Computed values

ωB97M-V//ωB97X-D3(BJ) predicts that gaseous Pd(acac) (name: (acetylacetonato)palladium) has a weight of Pd-centered 4d orbitals in the relaxed anion's excess-electron orbital of 82 %, a weight of O-centered 2p orbitals in the relaxed anion's excess-electron orbital of 12 % and an rms radius of the anion orbital holding the extra electron after geometry relaxation of 1.4 Å.
ωB97M-V//ωB97X-D3(BJ) predicts that gaseous PdOF (name: fluorooxopalladium) has a weight of Pd-centered 4d orbitals in the relaxed anion's excess-electron orbital of 48 %, a weight of O-centered 2p orbitals in the relaxed anion's excess-electron orbital of 18 %, a weight of Pd-centered 5s orbitals in the relaxed anion's excess-electron orbital of 15 %, a weight of the relaxed anion's excess-electron orbital outside the span of the occupied free-atom shells of 16 % and an rms radius of the anion orbital holding the extra electron after geometry relaxation of 1.5 Å.
ωB97M-V//ωB97X-D3(BJ) predicts that gaseous Pd(hfac) (name: (hexafluoroacetylacetonato)palladium) has a weight of Pd-centered 4d orbitals in the relaxed anion's excess-electron orbital of 86 %, a weight of O-centered 2p orbitals in the relaxed anion's excess-electron orbital of 6 %, a weight of C-centered 2p orbitals in the relaxed anion's excess-electron orbital of 4 % and an rms radius of the anion orbital holding the extra electron after geometry relaxation of 1.4 Å.
ωB97M-V//ωB97X-D3(BJ) gives gaseous PdO(OH) (name: hydroxooxopalladium) a weight of Pd-centered 4d orbitals in the relaxed anion's excess-electron orbital of 47 %, a weight of O-centered 2p orbitals in the relaxed anion's excess-electron orbital of 23 %, a weight of Pd-centered 5s orbitals in the relaxed anion's excess-electron orbital of 15 %, a weight of the relaxed anion's excess-electron orbital outside the span of the occupied free-atom shells of 16 % and an rms radius of the anion orbital holding the extra electron after geometry relaxation of 1.5 Å.